First-principles data

At the r²SCAN level, CaSnGe3O9 (C2) shows a V/N of 13.1 A^3/atom. At the GGA-PBEsol level, the (001) surface of Sr2SnS3 (C2/c) (4.0 Å film) shows a surface energy σ of 0.60 J/m2. At the GGA-PBEsol level, V3PN (Cmcm) shows an electronic density of states near the Fermi level (within about 0.2 eV) of 0.738 states/eV per atom. According to r²SCAN, MgZn5Ge3O12 (P1, no. 1) has an enthalpy of formation of -1.87 eV atom⁻¹.